{"compound": "Y at the Σ13 (320) symmetric tilt grain boundary about [001] in fcc Cu", "system": "one solute per 0.69 nm² of boundary area", "method": "DFT (PBEsol)", "remark": "only its sign in r2SCAN was checked against measurements", "Rice-Wang change in the work of separation per solute atom (negative if embrittling) (solute at its most stable site on either fracture surface) [eV]": -0.37}
{"compound": "Ti on the Si site at the (101) twin boundary in MnP-type NiSi", "system": "one solute per 1.01 nm² of boundary area", "method": "DFT (PBEsol)", "remark": "not checked against measurements; the fracture surfaces are metastable", "Rice-Wang change in the work of separation per solute atom (negative if embrittling) (solute at its most stable site on either fracture surface) [eV]": 0.23}
{"compound": "Cr segregant at the Ta-terminated Cu(111)/WC-type TaN(0001) coincidence interface", "system": "Γ = 1/0.66 atoms/nm², 4:3 interface supercell, twisted by 30°, TaN lattice strained -0.6% and -0.6%", "method": "RPBE", "remark": "the same calculation in r2SCAN missed its lab check; an idealized interface, with no sites tried inside the TaN; the conductor would break within itself first", "Rice-Wang change in the work of separation per solute atom (negative if embrittling) (solute on the Cu fracture surface) [eV]": 0.26}
{"compound": "Ti at the coincidence interface of Rh(111) with Ti(0001)", "system": "1 solute per 1.00 nm², 16:13 surface unit cell match, twist angle 13.9°, Ti strain 1.6% and 1.6%", "method": "DFT (PBEsol)", "remark": "the same calculation in r2SCAN missed its lab check; an idealized interface, with no sites tried inside the Ti; the conductor would break within itself first", "Rice-Wang change in the work of separation per solute atom (negative if embrittling) (solute on the Rh fracture surface) [eV]": -0.39}
{"compound": "Bi at the Σ17 (530)/[001] STGB of body-centered cubic Mo", "system": "one solute per 0.87 nm² of boundary area", "method": "DFT (PBEsol)", "remark": "only its sign in r2SCAN was checked against measurements", "Rice-Wang change in the work of separation per solute atom (negative if embrittling) (solute left where the cleavage finds it) [eV]": -2.16}
{"compound": "Ag solute atom at a CSL interface of Mo(110) and Ti(0001)", "system": "1 solute per 1.05 nm², 15:14 surface unit cell match, twist angle 0.4°, Ti strain 1.4% and -0.6%", "method": "DFT (PBEsol)", "remark": "the same calculation in r2SCAN missed its lab check; an idealized interface, with no sites tried inside the Ti; the partner has distorted; a lower, rearranged form isn't counted", "Rice-Wang change in the work of separation per solute atom (negative if embrittling) (solute on the Mo fracture surface) [eV]": -0.90}
{"compound": "Cr solute atom at a CSL interface of Cu(111) and Ru(0001)", "system": "1 solute per 0.72 nm², 13:12 surface unit cell match, twist angle 16.1°, Ru strain -2.7% and -2.7%", "method": "DFT (r2SCAN)", "remark": "this method missed its lab check; an idealized interface, with no sites tried inside the Ru; the conductor would break within itself first", "Rice-Wang change in the work of separation per solute atom (negative if embrittling) (solute on the Ru fracture surface) [eV]": 0.31, "change in the work of separation per area (solute on the Ru fracture surface) [J/m²]": 0.07}
{"compound": "Cl solute atom at the [1-10]-axis Σ11 symmetric tilt CSL boundary on the (113) plane of fcc Ag", "system": "one solute per 0.70 nm² of boundary area", "method": "DFT (PBEsol)", "remark": "only its sign in r2SCAN was checked against measurements", "Rice-Wang change in the work of separation per solute atom (negative if embrittling) (solute at its most stable site on either fracture surface) [eV]": -1.99}
{"compound": "Mg impurity at the (11-22) symmetric tilt boundary with [1-100] tilt axis in hexagonal close-packed Ru", "system": "one solute per 0.95 nm² of boundary area", "method": "DFT (PBEsol)", "remark": "only its sign in r2SCAN was checked against measurements", "Rice-Wang change in the work of separation per solute atom (negative if embrittling) (solute left where the cleavage finds it) [eV]": -1.65}
{"compound": "W substituting for Cu at the (211) twin boundary in θ-CuAl2", "system": "one solute atom per 0.74 nm²", "method": "DFT (PBEsol)", "remark": "not checked against measurements; may depend strongly on the coverage", "Rice-Wang change in the work of separation per solute atom (negative if embrittling) (solute at its most stable site on either fracture surface) [eV]": 0.10}
{"compound": "Cu at the coincidence interface of W(001) with TiN(001)", "system": "one solute atom per 0.80 nm², matched at 8:9 surface cells, rotated by 45°, TiN strained by -0.2% and -0.2%", "method": "RPBE", "remark": "the same calculation in r2SCAN missed its lab check; an idealized interface, with no sites tried inside the TiN", "Rice-Wang change in the work of separation per solute atom (negative if embrittling) (solute on the TiN fracture surface) [eV]": 2.67}
{"compound": "Al-site Co at the coincidence interface of NiAl(110) on O-terminated α-quartz SiO2(0001)", "system": "Γ = 1/1.74 atoms/nm², 15:8 interface supercell, twisted by 30°, SiO2 lattice strained 2.9% and 0.8%", "method": "DFT (PBEsol)", "remark": "the same calculation in r2SCAN missed its lab check; an idealized interface, with no sites tried inside the SiO2; the partner has distorted; the conductor would break within itself first; the fracture surfaces are metastable; the bare oxygen-rich face may have a lower form", "Rice-Wang change in the work of separation per solute atom (negative if embrittling) (solute on the NiAl fracture surface) [eV]": 0.08}